Computed values

PBEsol gives Ti2Pt2InSb (No. 122) a hole effective mass mh* harmonically averaged over directions of 0.785 m_e, a modulus of rigidity (Hill average) of 56.58 GPa, a polycrystalline Young's modulus (Hill) of 150.5 GPa, a c11 of 209.7 GPa and a c12 of 117.0 GPa.
rVV10 predicts that VCo3Al2 (No. 123) (remark: doubtful: it includes the strain energy of another functional's geometry) has an E_form of -0.4 eV/atom.
rev-vdW-DF2 predicts that Ag2SnSe3 (No. 44) has a N(E) within ~0.2 eV of EF of 0.142 states/eV per atom, a modulus of rigidity (Hill average) of 9.97 GPa, a polycrystalline Young's modulus (Hill) of 27.83 GPa, an isotropic Poisson ratio (VRH) of 0.395, a longitudinal acoustic velocity (polycrystalline average) of 3.236 km s⁻¹ and a polycrystalline shear wave velocity of 1.348 km s⁻¹.
PBEsol gives K2ScCl5 (No. 123) (remark: doubtful) an electron band mass of 2.58 m_e.
optB86b-vdW gives CaAg3Ga (No. 107) a N(E) within ~0.2 eV of EF of 0.427 states/eV per atom.
HSE06 gives Mg2NbPd3 (P4/mmm) a cell volume per atom of 16 Å3/atom.
r2SCAN gives Pd3Se2 (No. 155) (at 2.5 GPa) a frequency of the lowest Γ-point optical mode (negative values denote imaginary frequencies) of 120.6 cm-1.
PET-OMat-S (machine-learned potential) gives MnPd2In (No. 225) (remark: without LO-TO splitting) a highest optical phonon frequency at Γ of 173 cm-1.
r2SCAN+SOC predicts that SrCaSe6 (P-4) has an electron band mass of 0.60 m_e.
AM05 predicts that Pt6AuBi (No. 225) (remark: doubtful: it includes the strain energy of another functional's geometry) has an E_form of 0.0 eV/atom.
HSE06 predicts that Cs3Au2I (P4/mmm) has a theoretical bandgap of 2.0 eV.
HSE06 predicts that SrMgAu2In2 (No. 164) has a c33 of 68.49 GPa, a c44 of 18.06 GPa, an isotropic Poisson ratio (VRH) of 0.348, a longitudinal acoustic velocity (polycrystalline average) of 3.105 km s⁻¹, a polycrystalline shear wave velocity of 1.497 km s⁻¹ and an elastic-constant Debye temperature TD of 172.6 K.
r2SCAN+D3(BJ) gives LiRhS2 (No. 164) a total (electronic + ionic) dielectric constant of 16.
vdW-DF3-opt2 gives tricopper germanide (No. 221) a cell volume per atom of 12 Å3/atom.
MACE-MPA-0 (machine-learned potential) gives V6Mo3ZnW2 (No. 71) a modulus of rigidity (Hill average) of 77.58 GPa, a polycrystalline Young's modulus (Hill) of 209.9 GPa, an isotropic Poisson ratio (VRH) of 0.353, a longitudinal acoustic velocity (polycrystalline average) of 5.893 km s⁻¹, a polycrystalline shear wave velocity of 2.809 km s⁻¹ and an elastic-constant Debye temperature TD of 386.2 K.
HSE12s+SOC gives Hf3Si2 (No. 127) (+1% biaxial strain in the (001) plane) a N(E) within ~0.2 eV of EF of 0.545 states/eV per atom.
HSE06 gives TiPt2 (No. 63) (remark: doubtful: it includes the strain energy of another functional's geometry) an E_form of -1.0 eV/atom.
MACE-MPA-0 (machine-learned potential) gives BaSrSb2As2 (No. 6) (remark: without LO-TO splitting) a highest optical phonon frequency at Γ of 143 cm-1.
LDA predicts that magnesium monoxide (No. 225) (-1% uniaxial strain along [001]) has an elastic strain energy of 0.830 meV atom⁻¹ and an applied uniaxial stress (σ > 0 for tension) of -2.981 GPa.
r2SCAN gives Ti3AuN (No. 194) a unit cell dimension a of 5.715 angstrom, a unit-cell edge length c of 4.951 angstrom, a density of 8.409 g/cc and an avg. NN distance rNN of 2.218 angstrom.
PBEsol predicts that dipalladium silicide (No. 139) has an incompressibility of 189 GPa.
PBEsol predicts that Cu5Al (P-62m) has a N(E) within ~0.2 eV of EF of 0.291 states/eV per atom, a Drude plasma energy ħω_p averaged over directions of 7.905 eV, an in-plane Drude plasma frequency of 7.482 eV, an intraband plasma frequency ωp (E ∥ c) of 8.690 eV, a product of resistivity and electron mean free path, averaged over directions of 8.072 10⁻¹⁶ Ω m² and a basal-plane ρλ of 8.888 10⁻¹⁶ Ω m².
SCAN0 predicts that CdInAlO4 (No. 74) has a theoretical lowest direct bandgap of 4.069 eV.
r2SCAN gives ordered Sr0.75Ca0.25S (No. 221) (remark: without LO-TO splitting) a highest optical phonon frequency at Γ of 236 cm-1.